Simulation summary

formula; space group; case; method; remark; result
HgTeSe₂; C2/m, #12; neutral vacant Te site, 36-atom cell; r²SCAN+D3(BJ); -; "mean radial shift ⟨Δr⟩ of the defect's first neighbours (negative if inward) -0.102 Å; largest displacement magnitude among host-lattice atoms 0.313 Å"
Mg2MnCl6; -; neutral Mg-on-Cl antisite (next to 2 Mg and 1 Mn) in a sheet, 27-atom cell; TASK; doubtful; ionisation energy 4.23 eV
ZrTiO4; P-421m; (100) surface, 11.8 Å film; DFT-LDA; -; electron affinity 5.08 eV
La₂Zn₂AlIn; Cm, #8; -; r2SCAN meta-GGA; -; "density ρ 6.276 g cm⁻³; average nearest-neighbor distance 2.861 Å; average nearest-neighbor distance around Al (CN = 4) 2.774 Å; average nearest-neighbor distance around In (CN = 4) 2.854 Å"
Ag₄Al₃; R3m, #160; (112̄0) surface plane, 7.3 Å film; r²SCAN+D3(BJ); -; work function Φ 4.28 eV
Co3Pt4Ni; I4/mmm; -; HSE06 hybrid DFT; doubtful: it includes the strain energy of another functional's geometry; ΔEf -0.43 eV atom⁻¹
VNi3; Pmmn; (100) surface, 4.0 Å film; r²SCAN+rVV10; -; work function Φ 5.15 eV
WMoSTe3; P21/m; sheet, 1 layer; r²SCAN+rVV10; -; cleavage energy Ecl 0.34 J/m^2
RuAl₆Si₂; P31m, #157; -; GGA-PBEsol; -; density of states N(E) averaged over approximately EF ± 0.4 eV 0.302 states/eV per atom
In₂AlP₃; Cm, #8; (010) surface plane, 6.1 Å film; TASK; -; electron affinity 4.41 eV
BaTeS₃; Pnma, #62; (001) surface plane, 11.0 Å film; HISS; -; ionisation energy 5.66 eV
La₂AgCu₄Ge₃; P4̄m2, #115; -; r2SCAN meta-GGA; -; density of states N(E) averaged over approximately EF ± 0.4 eV 0.381 states/eV per atom